| compound | symmetry | case | theory | remark | result |
|---|---|---|---|---|---|
| CuZrSiAs | P4/nmm | +1% biaxial strain in the (001) plane | DFT-PBEsol | - | density of states within about 0.2 eV of the Fermi energy 0.174 states/eV per atom; strain energy 2.421 meV atom⁻¹; mean in-plane stress σ<sub>∥</sub> (positive = tensile) 2.499 GPa |
| Ru<sub>6</sub>NbTa | P4/mmm | - | PET-OMat-S (machine-learned potential) | - | elastic stiffness c44 154.4 GPa; ν<sub>H</sub> 0.303; polycrystalline longitudinal elastic wave velocity v<sub>l</sub> 5.739 km/s; polycrystalline transverse sound velocity 3.050 km/s; Θ<sub>D</sub> (elastic) 413.2 K |
| ThGeSe | I4/mmm | -1.2% uniaxial strain along [100] | SCAN | - | density of states within about 0.2 eV of the Fermi energy 0.148 states/eV per atom |
| CuNi3 | I4/mmm | at 6 GPa | revPBE | - | density of states within about 0.2 eV of the Fermi energy 1.180 states/eV per atom; ⟨v<sub>F</sub>⟩ 2.236 10⁵ m/s; spin polarization ratio near the Fermi energy -68.11 %; highest spin moment of any atom 0.564 Bohr magnetons |
| La2NiTi3O10 | I-4m2 | - | DFT-PBEsol | - | density of states within about 0.4 eV of the Fermi energy 0.168 states/eV per atom |
| Sn<sub>2</sub>YKO<sub>6</sub> | Amm2 | - | DFT-r2SCAN | - | D<sub>calc</sub> 5.782 g/cm³ |
| MgEu<sub>2</sub>O<sub>3</sub> | Immm | - | MACE-MPA-0 (machine-learned potential) | - | formation energy per atom -2.74 eV atom⁻¹ |
| ZnMgO<sub>2</sub> | Cm | - | DFT (LDA) | - | hole conductivity effective mass (directional harmonic mean) 0.811 m_0 |
| IrRu<sub>2</sub>Nb | Fm-3m | on the lattice of NbRu2Al | rSCAN | - | density of states within about 0.2 eV of the Fermi energy 1.818 states/eV per atom; ⟨v<sub>F</sub>⟩ 2.556 10⁵ m/s |
| InGaAs2 | P3m1 | -1.5% biaxial strain in the (0001) plane, other dimensions held | PET-OMat-S (machine-learned potential) | without LO-TO splitting | highest-frequency Γ mode without LO–TO splitting 239 cm⁻¹ |
| NiIrGe | Amm2 | - | DFT-r2SCAN | - | formation energy per atom -0.14 eV atom⁻¹ |
| InSc<sub>4</sub>N<sub>5</sub> | Immm | -0.75% biaxial strain in the (100) plane | DFT-PBEsol | - | longest N bond length in the first coordination shell 2.317 Å; out-of-plane strain ε<sub>⊥</sub> for the (100) orientation 0.384 % |